DFT results

r2SCAN+rVV10 gives BaMgCdBi2 (space group P3m1) a Ba-site Vzz of -1.15 ×10²¹ V/m², a ηQ(Ba) of 0.00, a magnitude of CQ(Ba) of 6.55 MHz, a Ba NQR frequency ν_NQR (highest line) of 3.27 MHz, a Mg-site Vzz of -0.13 ×10²¹ V/m² and a ηQ(Mg) of 0.00.
r2SCAN gives NbMo4Cr (space group P4/mmm) a magnitude of CQ(Cr) of 7.08 MHz and a Cr NQR frequency ν_NQR (highest line) of 3.54 MHz.
r2SCAN predicts that Y2Pd12Ga7 (space group P-3) has a density of states at the Fermi energy of 0.44 per eV per atom.
r2SCAN gives Sc3Ru2Ga (space group P4/mmm) a modulus of rigidity (G) of 60.2 GPa, a Young modulus of 155 GPa, a Poisson ratio (ν) of 0.29, a ρ of 6.57 g cm⁻³, a bulk modulus −V(∂P/∂V) of 123 GPa and an elastic anisotropy (universal index) of 0.07.
r2SCAN predicts that LaCuGa2Si (space group Imm2) has an optical reflectivity R at 450 nm of 57 %, an optical reflectivity R at 550 nm of 57 %, an optical reflectivity R at 633 nm of 55 % and an optical reflectivity R at 650 nm of 55 %.
HSE06 predicts that Ta2TeSe2 (space group P21/m) has a calculated SOC-corrected band gap of 0.00 eV.
r2SCAN predicts that Eu2O3 (space group C2/m) has an average Bader volume per Eu atom of 15.3 Å³ and an average Bader volume per O atom of 14.2 Å³.
r2SCAN+rVV10 gives PaHTeSe (space group R3m) a conduction-band density-of-states effective mass of 12 mₑ, a CB effective density of states at room temperature of 9.9e+20 cm^-3, an E_CB2 − E_CB1 of 0.18 eV, a valence-band hole effective mass of 1.2 mₑ, a valence-band density-of-states effective mass of 3.7 mₑ and an effective valence band density of states (300 K) of 1.8e+20 cm^-3.